Simulation summary

Within PBEsol+SOC, CuFeSi in P6₃/mmc, no. 194 (remark: not the ground state) is found to have a density of states within about 0.2 eV of the Fermi level of 0.634 states/eV per atom, a largest spin moment on one atom of 1.291 μB and a largest orbital moment on one atom, in size of 0.029 μB.
Within PBEsol, NbSn2 in P6422 is found to have a density of states within about 0.2 eV of the Fermi level of 0.574 states/eV per atom and an energy relative to the Fddd structure of 21.34 meV/atom.
Within r²SCAN, CaGe2P2 in R-3m (-1.6% biaxial strain in the (0001) plane) is found to have a density of states within about 0.2 eV of the Fermi level of 0.081 states/eV per atom, an energy relative to the unstrained cell of 5.654 meV/atom and a mean in-plane stress, positive in tension of -2.658 GPa.
Ba₂NiP₂ in I4/mmm, no. 139 was studied in PBEsol (remark: doubtful: the average over energy may be far from the value at the Fermi level itself, and can even change the other way), where its density of states within about 0.2 eV of the Fermi level equals 0.857 states/eV per atom.
Within mBEEF, Ag₇Pb in Fm-3m, no. 225 is found to have a density of states within about 0.2 eV of the Fermi level of 0.270 states/eV per atom.
HfMgPtZn in P4₂/mmc, no. 131 (+3.6% biaxial (001) strain at constant perpendicular cell length) was studied in LDA (VWN), where its density of states within about 0.2 eV of the Fermi level equals 0.493 states/eV per atom.
Within PBEsol, CoIr₂Si₃Ti₃ in P3m1, no. 156 is found to have a density of states within about 0.2 eV of the Fermi level of 0.712 states/eV per atom.
Fe₂MnPd in Fm-3m, no. 225 (pressurized to 10 GPa) was studied in MS-PBEl (remark: doubtful: the cell isn't fully relaxed), where its density of states within about 0.2 eV of the Fermi level equals 0.925 states/eV per atom, its mean Fermi velocity equals 2.652 10⁵ m/s, its spin polarisation near the Fermi level equals -22.40 % and its largest spin moment on one atom equals 2.853 μB.
Within PBEsol, PtCu3 in P4/nmm (-2.4% biaxial strain in the (001) plane) is found to have a density of states within about 0.2 eV of the Fermi level of 0.523 states/eV per atom and a mean in-plane stress, positive in tension of -3.491 GPa.
Within PBEsol, Ca₂Sb₂Zn in C2/m, no. 12 (+2% (010) biaxial strain) is found to have a density of states within about 0.2 eV of the Fermi level of 0.176 states/eV per atom, an energy relative to the unstrained cell of 5.272 meV/atom and a mean in-plane stress, positive in tension of 1.552 GPa.
Nb2N in I41/amd (on the lattice of Mo2N) was studied in r²SCAN, where its density of states within about 0.2 eV of the Fermi level equals 0.398 states/eV per atom.
Within WC, Co3GeSi in Cmcm (-2.4% biaxial strain in the (001) plane) is found to have a density of states within about 0.2 eV of the Fermi level of 0.586 states/eV per atom, a spin polarisation near the Fermi level of -6.65 % and a largest spin moment on one atom of 0.533 μB.